Computed values

compound	symmetry	functional	Im(ñ) of the film at 365 nm	thin-film refractive index (n) at λ = 365 nm
Y<sub>3</sub>FeGe<sub>3</sub>	C2/m, #12	r²SCAN, with independent particles	2.20	2.75
γ-CoV<sub>2</sub>O<sub>6</sub>	-	r²SCAN+U with the gap of HSE06, with independent particles	0.44	3.09
Sc<sub>2</sub>Ni<sub>2</sub>Sn	P4/mbm, #127	r²SCAN, with independent particles	2.71	2.40
UOsGa3	Pm-3m	r²SCAN, with independent particles	2.35	3.03